Calculated properties

crystal; case; method; remark; weakening of adsorption relative to the clean surface (positive if weaker) [eV]
Ru(cyclo[CH2CHCHCHCHCH])(CO)3 adsorbed on Ru(0001) precovered with 10.1 O per nm²; surface cell area 1.59 nm²; r2SCAN+rVV10//rev-vdW-DF2; "the same calculation in rev-vdW-DF2 missed its lab check on clean surfaces; an adsorbed state may be short-lived"; 2.77
atomic H adsorbed on Mo(110) precovered with 11.4 H per nm²; 1.75 nm² cell; optB88-vdW//rev-vdW-DF2; "the same calculation in rev-vdW-DF2 missed its lab check on clean surfaces; the clean surface's cell may differ in width"; -0.01